DFT results

hexagonal Ca3Ge4 [P63/m, no. 176] / r2SCAN meta-GGA / mean Bader charge (Ca): 1.37 e / mean Bader charge (Ge): -1.03 e
orthorhombic Zr2Cu2Si3 [Cmcm, no. 63] / r2SCAN meta-GGA / mean Bader charge (Zr): 1.49 e / mean Bader charge (Cu): -0.37 e / mean Bader charge (Si): -0.75 e
K4Ce3HfSe8 [R-3m] / r2SCAN+rVV10 / mean Bader charge (K): 0.79 e / mean Bader charge (Ce): 1.75 e / mean Bader charge (Hf): 2.03 e / mean Bader charge (Se): -1.31 e
orthorhombic Pd5Ga3 [Pbam, no. 55] / r2SCAN meta-GGA / mean Bader charge (Pd): -0.38 e / mean Bader charge (Ga): 0.64 e
monoclinic Ag3(AsF6)Cl2 [C2/m, no. 12] / r2SCAN meta-GGA / mean Bader charge (Ag): 0.68 e / mean Bader charge (As): 3.25 e / mean Bader charge (Cl): -0.53 e / mean Bader charge (F): -0.70 e
rhombohedral Hf6O [R-3, no. 148] / r2SCAN meta-GGA / mean Bader charge (Hf): 0.25 e / mean Bader charge (O): -1.51 e
tetragonal AlPSe4 [P-42c, no. 112] / r2SCAN+rVV10 / mean Bader charge (Al): 2.23 e / mean Bader charge (P): 0.48 e / mean Bader charge (Se): -0.68 e
monoclinic BaIn2TiF8 [P2/m, no. 10] / r2SCAN+U / mean Bader charge (Ba): 1.75 e / mean Bader charge (In): 0.94 e / mean Bader charge (Ti): 2.57 e / mean Bader charge (F): -0.78 e
hexagonal V4GaSiC2 [P-6m2, no. 187] / r2SCAN meta-GGA / mean Bader charge (V): 1.23 e / mean Bader charge (Ga): -0.63 e / mean Bader charge (Si): -0.79 e / mean Bader charge (C): -1.76 e
hexagonal TcRu3 [P63/mmc, no. 194] / r2SCAN meta-GGA / mean Bader charge (Tc): 0.37 e / mean Bader charge (Ru): -0.12 e
trigonal NiRhAsO6 [P-31c, no. 163] / r2SCAN+U / mean Bader charge (Ni): 1.45 e / mean Bader charge (Rh): 1.78 e / mean Bader charge (As): 2.85 e / mean Bader charge (O): -1.01 e
BaFeO4 [Pnma] / r2SCAN+U / mean Bader charge (Ba): 1.70 e / mean Bader charge (Fe): 1.87 e / mean Bader charge (O): -0.89 e